Simulation summary

crystal & space group & functional & result \\
\hline
LuScAl$_2$O$_6$ & Pmn2$_1$ & r2SCAN meta-GGA & ρ 6.39 g/cc; atomisation energy per atom 6.84 eV/atom \\
Ta$_3$Ni$_2$Be$_7$ & R$\bar{3}$m & r2SCAN meta-GGA & ρ 9.27 g/cc; atomisation energy per atom 5.27 eV/atom; N(E$_F$) 0.56 per eV per atom \\
MgIn2I4 & P42/mbc & r2SCAN meta-GGA & ρ 4.07 g/cc; E$_{hull}$ (compound itself excluded from the hull) 75 meV per atom; atomisation energy per atom 2.40 eV/atom \\
LiCa$_7$Lu$_2$BiS$_4$F$_{16}$ & I4mm & r2SCAN+rVV10 & ρ 4.68 g/cc; E$_{hull}$ (compound itself excluded from the hull) 31 meV per atom; atomisation energy per atom 5.40 eV/atom \\
ZrSc2NaO2N2 & R-3m, No. 166 & DFT (PBEsol) & ρ 4.75 g/cc; E$_{hull}$ (compound itself excluded from the hull) 20 meV per atom; N(E$_F$) 0.12 per eV per atom \\
K$_2$MgTe$_2$ & Cmc2$_1$ & r2SCAN+rVV10 & ρ 3.24 g/cc; E$_{hull}$ (compound itself excluded from the hull) 36 meV per atom; atomisation energy per atom 2.93 eV/atom \\
Ge3Te2Se & Pnma & r2SCAN+rVV10 & ρ 5.69 g/cc; E$_{hull}$ (compound itself excluded from the hull) 59 meV per atom; atomisation energy per atom 3.38 eV/atom \\
LaCu$_2$O$_4$ & Pmmm & r2SCAN+U & ρ 5.84 g/cc; E$_{hull}$ (compound itself excluded from the hull) 48 meV per atom \\
Bi$_3$FeO$_6$ & Cmc2$_1$ & r2SCAN+U & ρ 8.38 g/cc; E$_{hull}$ (compound itself excluded from the hull) 70 meV per atom \\
Ba$_2$AuP & Pmc2$_1$ & r2SCAN+rVV10 & ρ 6.68 g/cc; atomisation energy per atom 3.94 eV/atom; N(E$_F$) 0.058 per eV per atom \\
CuMg$_{30}$AlO$_{32}$ & P4/mmm & HSE06 hybrid DFT & ρ 3.73 g/cc; E$_{hull}$ (compound itself excluded from the hull) 22 meV per atom \\
La3Rh6Sb5 & Pmmn & r2SCAN meta-GGA & ρ 8.93 g/cc; E$_{hull}$ (compound itself excluded from the hull) 3 meV per atom; atomisation energy per atom 5.01 eV/atom; N(E$_F$) 0.58 per eV per atom \\
La$_3$Au$_3$Bi$_4$ & I$\bar{4}$3d & r2SCAN+rVV10 & ρ 11.10 g/cc; E$_{hull}$ (compound itself excluded from the hull) -78 meV per atom; atomisation energy per atom 4.38 eV/atom \\
Ca2LuInTe4 & Cmmm & r2SCAN meta-GGA & ρ 5.57 g/cc; atomisation energy per atom 3.98 eV/atom \\
Ir$_6$Ga$_2$B & Fm$\bar{3}$m & r2SCAN+rVV10 & ρ 17.73 g/cc; E$_{hull}$ (compound itself excluded from the hull) 103 meV per atom; atomisation energy per atom 6.60 eV/atom; N(E$_F$) 0.57 per eV per atom \\
Zn$_2$ZrMo$_4$N$_8$ & P2/c & r2SCAN meta-GGA & ρ 7.58 g/cc; E$_{hull}$ (compound itself excluded from the hull) -51 meV per atom; atomisation energy per atom 5.38 eV/atom \\
TiV$_2$O$_7$ & Pa$\bar{3}$ & r2SCAN meta-GGA & ρ 2.77 g/cc; E$_{hull}$ (compound itself excluded from the hull) -20 meV per atom; atomisation energy per atom 6.14 eV/atom \\
Fe$_4$Pd$_5$ & I4/mmm & r2SCAN meta-GGA & ρ 10.02 g/cc; E$_{hull}$ (compound itself excluded from the hull) 44 meV per atom; atomisation energy per atom 4.44 eV/atom; N(E$_F$) 0.89 per eV per atom \\
DyHS & P-6m2 & r2SCAN+rVV10 & ρ 7.29 g/cc; E$_{hull}$ (compound itself excluded from the hull) -103 meV per atom \\
CoNiAs4 & P21/c & r2SCAN meta-GGA & ρ 7.29 g/cc; E$_{hull}$ (compound itself excluded from the hull) 14 meV per atom; atomisation energy per atom 3.75 eV/atom; N(E$_F$) 0.20 per eV per atom \\
Cu$_3$Sn$_2$Si$_3$P$_6$ & I$\bar{4}$3m & r2SCAN meta-GGA & ρ 4.60 g/cc; atomisation energy per atom 3.89 eV/atom \\
ThMg$_2$Bi$_2$ & P$\bar{3}$m1 & r2SCAN meta-GGA & ρ 7.76 g/cc; E$_{hull}$ (compound itself excluded from the hull) 148 meV per atom; atomisation energy per atom 3.12 eV/atom; N(E$_F$) 0.50 per eV per atom \\
V$_3$NiB$_5$ & Cmcm & r2SCAN meta-GGA & ρ 5.90 g/cc; E$_{hull}$ (compound itself excluded from the hull) 31 meV per atom; N(E$_F$) 0.39 per eV per atom \\
TlGe$_2$Te$_3$ & P$\bar{3}$1m & r2SCAN+rVV10 & ρ 6.09 g/cc; E$_{hull}$ (compound itself excluded from the hull) 43 meV per atom; atomisation energy per atom 3.09 eV/atom; N(E$_F$) 0.05 per eV per atom \\